diffusion of the Co self-interstitial along the coincidence interface of CoAl(110) with Si-terminated 3C-SiC(111), 8:11 coincidence cell, rotation angle 12.4°, SiC strained by 3.1% and -3.3%
functional: RPBE
remark: the same calculation in r2SCAN missed its lab check; an idealized interface; the host has moments that may be an artifact; not relaxed in its magnetic state; the interface was relaxed in a higher electronic state
defect formation energy at the boundary minus that of the same defect in bulk CoAl: -4.38 eV